Compound  Symmetry  Case  Theory  Remark  Result
amorphous oxide with a metal composition of In:Ga:Zn = 2:3:1  -  O atom (bonded to 1 In and 2 Ga; 3.31 Å from the defect) at interstitial H (charge -1; as a hydroxyl; nearest metals In at 2.3 Å, Ga at 2.5 Å, Ga at 2.6 Å, Ga at 2.7 Å and Zn at 3.0 Å)  r2SCAN  such values missed their lab check; a learned potential made the glass; metals trap two of the electrons, and in HSE06 such forms are almost never as stable as charge +1; includes a lasting rearrangement of the glass  C_Q(¹⁷O) 5.79 MHz; electric-field-gradient (EFG) asymmetry η 0.40
α-quartz SiO2(0001) with 9.7 geminal silanols per nm², after adding 2.8 HCl per nm²  -  one impact of a neutral 50 eV Ar atom, incident along the normal, on a line that passes 1.88 Å from Cl 2.1 Å above the top and 0.48 Å from H 0.6 Å above the top, slab at 0 K  r2SCAN molecular dynamics  one trajectory, not a mean  projectile–Cl d_min over the whole run 2.04 Å; projectile–H d_min over the whole run 1.54 Å; projectile–O d_min over the whole run 1.49 Å; projectile–Si d_min over the whole run 2.49 Å
non-crystalline In-Ga oxide of metal composition In:Ga = 1:2  -  O atom (bonded to 1 In and 3 Ga; 2.87 Å from the defect) at an O vacancy holding one H (charge -1; as H on metal; the missing O was bonded to 1 In and 2 Ga; nearest metals Ga at 1.7 Å, Ga at 1.9 Å, In at 2.2 Å, In at 3.2 Å and Ga at 3.5 Å)  LAK on r2SCAN geometries  such values missed their lab check; a learned potential made the glass; the structure isn't a minimum in HSE06; metals trap two of the electrons, and in HSE06 such forms are almost never as stable as charge +1  C_Q(¹⁷O) -1.23 MHz
the gas-phase ligand exchange SiF4 + TiCl4 → SiClF3 + TiCl3F  -  -  transition-state theory with Eckart tunneling on CCSD(T)//ωB97X-D3(BJ)  not checked against measurements; its basis overbinds saddles with such heavy atoms, so the barrier is probably too low  base-10 logarithm of the limiting high-pressure rate constant k∞ in cm³ molecule⁻¹ s⁻¹ at 100 °C -29.0; base-10 logarithm of the limiting high-pressure rate constant k∞ in cm³ molecule⁻¹ s⁻¹ at 200 °C -25.8; base-10 logarithm of the limiting high-pressure rate constant k∞ in cm³ molecule⁻¹ s⁻¹ at 300 °C -23.7; base-10 logarithm of the limiting high-pressure rate constant k∞ in cm³ molecule⁻¹ s⁻¹ at 400 °C -22.2
the reaction CH3OH* → CH3O* + H* on Ir(111) precovered with 1.9 acac per nm²  -  1.61 nm² cell, acac: acetylacetonate  harmonic transition-state theory on r2SCAN+rVV10//rev-vdW-DF2  the same calculation in rev-vdW-DF2 missed its lab check on clean surfaces' barriers; the barrier may be too high, as the path starts above the reactants' lowest state  decadic logarithm of the forward rate coefficient in s⁻¹ at 200 °C 5.9; decadic logarithm of the forward rate coefficient in s⁻¹ at 300 °C 7.2; decadic logarithm of the forward rate coefficient in s⁻¹ at 400 °C 8.1; log10 of the reverse rate coefficient in s⁻¹ per surface site at 300 °C, for unit coverages of the reacting species 6.8
a-In-Zn-O (In:Zn = 2:1) containing an O_i defect  -  -  DD-PBE0  a learned potential made the glass; not checked against measurements; it may sooner change its charge at most sites; a lower hop is often missed  standard deviation over sites of the lowest single-hop barrier (charge -2, the spare oxide ion moves on) 0.34 eV; standard deviation over sites of the lowest single-hop barrier (charge 0, the O-O bond passes to another pair of O) 0.30 eV
gaseous CoCp(CNMe)  -  name: (cyclopentadienyl)(methyl isocyanide)cobalt  G0W0@ωB97X-D3(BJ)//ωB97X-D3(BJ)  not checked against measurements  binding energy of occupied level 13, counted from the highest, with levels of like energy grouped 12.6 eV; binding energy of occupied level 14, counted from the highest, with levels of like energy grouped 12.7 eV; binding energy of occupied level 15, counted from the highest, with levels of like energy grouped 13.0 eV; binding energy of occupied level 16, counted from the highest, with levels of like energy grouped 13.1 eV; binding energy of occupied level 17, counted from the highest, with levels of like energy grouped 14.1 eV; binding energy of occupied level 18, counted from the highest, with levels of like energy grouped 14.3 eV
O vacancy with added Cl near the interface of amorphous HfO₂ on monolayer MoS₂  -  1.1 Å into the a-HfO₂ from interface 1  r2SCAN+rVV10  one site in one model; the defect moves or rebonds away from this site; a lower structure may be missing; not checked against measurements  ΔE_pass vs. Cl₂ molecules, Fermi level at the monolayer MoS₂ midgap (exothermic < 0) -1.10 eV; passivation reaction energy (negative if exothermic) from HCl, releasing 1/2 H2 (Fermi level at mid-gap of monolayer MoS2) -0.14 eV
alpha-alumina  -  substitutional F on the O site next to substitutional Zn on the Al site, charge +1, spin 1/2, about C1 symmetry, nucleus: Zn with 4 O at 1.88 to 2.17 Å, part of the defect, 2.4 Å from the atom with the most spin  HSE06  the isotropic part lacks core polarization  isotropic hyperfine coupling constant of ⁶⁷Zn -20.8 MHz; Zn-67 anisotropic HFCC A_dip (A∥ = A_iso + 2A_dip) -3.17 MHz
orthorhombic antimony selenide  Pnma  substitutional Si on the Se site, Wyckoff position 4c, coordinated by 3 Sb at an average distance of 2.87 Å  r2SCAN+rVV10  -  d_min(Si–Sb), q = -2 2.65 Å; displacement of Si from the lattice site in charge state -2 0.21 Å
gas-phase abstraction Cu(P(CH3)3)Cp + O → Cu(P(CH2)(CH3)2)Cp + OH  -  -  ωB97X-D3(BJ)  -  length of the reacting C–H bond in the first reactant 1.10 Å; Mayer bond order of the reacting C-H bond in the first reactant 0.94; Hirshfeld partial charge on the Cu atom of the first reactant 0.28 e; net atomic charge on the first reactant's reaction-site C from Hirshfeld population analysis -0.17 e
bare Ta(110)  -  surface Ta atom (bonded to 10 Ta, and to F of the adsorbate; 0.1 Å above the adsorbate-free surface's top heavy atom; one of 6 alike) beside reacted WF6 (split into F4W (on Ta) and 2 × F (on Ta)), coverage 0.81 per nm²  RPBE ΔSCF on r2SCAN+rVV10 geometries  its lab check passed, but had no case like this; other products may be lower  Ta 4f7/2 core-level binding energy (CLBE, Fermi-level reference, aligned to one measured peak) 22.16 eV; Ta 4f7/2 CLS relative to the substrate component 0.60 eV